Calculated properties

Ir4PtAl5 in P4/mmm by GGA-PBEsol => electronic DOS in a window of about ±0.2 eV centered on the Fermi energy 0.195 states/eV per atom, Hill-averaged shear modulus GH 100.5 GPa, VRH Young's modulus 263.8 GPa, elastic stiffness c11 409.2 GPa, elastic stiffness c12 120.8 GPa, elastic stiffness c13 198.7 GPa
β-molybdenum digermanide in No. 139, Au(Ge), 1 in 18 by optB88-vdW (remark: doubtful: it includes the strain energy of another functional's geometry) => substitutional energy 1.2 eV
TaPd in No. 123 by GGA-PBEsol => elastic stiffness c13 163.6 GPa, elastic stiffness c33 370.0 GPa, elastic stiffness c44 129.1 GPa, isotropic Poisson ratio (VRH) 0.332, polycrystalline P-wave velocity 4.779 km/s, transverse sound velocity vt of the polycrystalline aggregate 2.396 km/s
B2 IrAl in Pm-3m, Sb substituting for Al, 1 in 16 by v2-sregTM => electronic DOS in a window of about ±0.4 eV centered on the Fermi energy 0.544 states/eV per atom
Ti₅N in No. 15 by r²SCAN => avg. distance from N to its 6 NNs 2.063 angstrom
ordered AlP₀.₅As₀.₅ in No. 21, Ge(As) (site 1 of 2), 1 in 12 by GAM (remark: doubtful: it includes the strain energy of another functional's geometry) => substitutional energy 2.1 eV
Sr₂Ag₄ZnAl₃ in No. 115 by GGA-PBEsol => electronic DOS in a window of about ±0.4 eV centered on the Fermi energy 0.544 states/eV per atom
InGaO₃ II, Ni(In), 1 in 6 by TASK => net magnetic moment of the simulation cell (spin only) 1 Bohr magnetons, largest single-site spin moment (m_max) 1.004 Bohr magnetons